First-principles data

[HISS] H interstitial defect in amorphous In₂O₃, EF − E_CBM = 0, Δμ = 0 with respect to ½H₂ (remark: a learned potential made the glass; not checked against measurements): standard deviation among samples of the formation energy at the energetically most favorable site, charge +1 = 0.16 eV, between-sample standard deviation of the formation energy at the energetically most favorable site for charge -1, with the -1 state restricted to the hydride = 0.33 eV
[HSE06 (relaxed in HSE06)] an O vacancy in amorphous InGaZnO4 of low density (5.53 g/cm³), Fermi level at the conduction band minimum, against ½O2 (remark: a learned potential made the glass; not checked against measurements): standard deviation among samples of the formation energy at the energetically most favorable site, charge +2 = 0.16 eV, standard deviation among samples of the formation energy at the energetically most favorable site, charge 0 = 0.17 eV